Simulation summary

formula  space group  case  expt.  functional  result
orthorhombic ZnInON  No. 29  -  -  derived from AMSET without the carriers' screening of phonons (r²SCAN's bands fitted to HSE06's, with spin-orbit coupling), and from the phonons' Boltzmann equation (r²SCAN)  dimensionless figure of merit at 600 K, optimized over hole concentration, with the phonon thermal conductivity scaled from 300 K 0.040
trigonal NaGa3N3H  No. 156  -  -  HSE06  calculated electronic band gap 1.96 eV
orthorhombic Ta3W2B  No. 63  (131) slab  -  r²SCAN  specific surface energy 3.22 J/m²
Li2PbSiTe4  I-42m  (114) surface  -  r²SCAN+rVV10  specific surface energy 0.40 J/m²
tetragonal lanthanum orthovanadate  No. 141  -  -  Boltzmann equation in the hybrid HSE06  off-diagonal fraction κ_OD/κ_L at 300 K from phonon Boltzmann transport at the HSE06 level 3.66 %; highest-to-lowest directional ratio of lattice thermal conductivity κ_l at 300 K obtained by solving the BTE with HSE06 1.52; κ_L along the lowest-κ_L direction (HSE06, 300 K) 6.70 W/m·K; average phonon linewidth as a percentage of frequency at 300 K from a BTE calculation at the HSE06 level 1.73 %; orientationally averaged κ_ph at T = 300 K from the BTE with HSE06 force constants 7.83 W/m·K
orthorhombic Be2Ge3O8  No. 31  -  -  HSE06  calculated electronic band gap 4.04 eV
TiFe2BeSi2  C2/m  (001) surface  -  r²SCAN  specific surface energy 1.18 J/m²
rock-salt NbC  Fm-3m  (100) surface  NbC (Fm-3m): mean surface energy 2.35 J/m²  r²SCAN  specific surface energy 1.54 J/m²
BeGa2O4  R-3  -  -  r²SCAN  low-frequency dielectric constant 7.1
orthorhombic CsRbLuGaO4  No. 29  (001) slab  -  r²SCAN  specific surface energy 0.92 J/m²
monoclinic Zn2Sn2SbAs3  No. 5  -  -  r²SCAN+rVV10  compression modulus 60 GPa
monoclinic Nd3Ni2Sb3O14  No. 5  temperature: 300  -  Boltzmann equation in PET-OMat, on a structure that the potential relaxed and DFT didn't  phonon ⟨Γ/ω⟩ at 300 K (MLIP, BTE) 2.91 %; relative coherence contribution to the lattice thermal conductivity at 300 K (BTE, machine-learned potential) 15.50 %; four-phonon scattering rate normalized to the total rate for heat-carrying phonons at 300 K (BTE with MLP force constants) 6.2 %; Λ at κ_cum/κ_L = 0.5 (MLP-based phonon BTE, 300 K) 35.6 nm
cubic HfIr2  No. 225  -  -  r²SCAN  E_form -0.25 eV atom⁻¹
orthorhombic CaN4  No. 62  -  -  PBEsol  magnetic moment per atom 0.00 Bohr magnetons per atom
Zr3Pd  Cmcm  -  -  r²SCAN  modulus of rigidity 31 GPa; Young's modulus 86 GPa
Ca2Co2O5  Pnma  -  -  r²SCAN+U+rVV10  mass density 4.36 g/cm³; D(E_F) 0.09 per eV per atom
AlO(OH)  Pmn21  -  density 3.533 g/cm³ (δ)  r²SCAN  mass density 3.53 g/cm³; E_compound − E_competing phases 26 meV/atom; cohesive energy 5.37 eV atom⁻¹
SrB2O4  Pbca  -  -  HSE06  calculated electronic band gap 6.86 eV
Li4Al2Ti5Nb4O25  P1  -  -  r²SCAN  low-frequency dielectric constant 34.4
rhombohedral Ba3Lu4O9  No. 155  -  -  r²SCAN  modulus of rigidity 58 GPa; Young's modulus 150 GPa
hexagonal Be4MoO7  No. 186  -  -  HSE06  calculated lowest direct bandgap 3.23 eV
tetragonal CuZnAuSiTe4  No. 82  temperature: 600, bands: hse06, carriers: holes, doping: 19  -  derived from AMSET without the carriers' screening of phonons (r²SCAN's bands fitted to HSE06's, with spin-orbit coupling), and from the phonons' Boltzmann equation (r²SCAN)  dimensionless figure of merit at 600 K, optimized over hole concentration, with the phonon thermal conductivity scaled from 300 K 1.43
orthorhombic caesium metagermanate  No. 63  -  -  r²SCAN0  magnetic moment per atom 0.00 Bohr magnetons per atom
tetragonal WMo2Tc3Al  No. 123  -  -  r²SCAN  cell volume per atom 14.9 Å^3/atom